{"compound": "BeB2S4", "space_group": "I-42m", "method": "r²SCAN", "net spin moment [μB/atom]": 0.00}
{"compound": "AgKS", "space_group": "Cmcm", "method": "r2SCAN+rVV10", "net spin moment [μB/atom]": 0.00}
{"compound": "GeHg2Se4", "space_group": "P-42m", "method": "r2SCAN+rVV10", "net spin moment [μB/atom]": 0.00}
{"compound": "Ba2FNaO4Si", "space_group": "I4/mcm", "method": "r²SCAN", "net spin moment [μB/atom]": 0.00}